First-principles data

Q: What does DFT-r2SCAN give for cubic Rb2Mg2W3O12 [P213]?
A: The optical dielectric constant is 2.73, the lowest zone-center optical phonon frequency is -28 cm-1 and the frequency of the highest optical mode at the Γ point (LO–TO splitting included) is 998 cm-1.

Task: estimate the DFT-r2SCAN result for orthorhombic PaO2(IO3) [Pna21].
Answer: optical dielectric constant 3.95, lowest zone-center optical phonon frequency 33 cm-1, frequency of the highest optical mode at the Γ point (LO–TO splitting included) 873 cm-1, mean infrared-active phonon frequency 164 cm-1 and ionic contribution to the static dielectric constant 8.8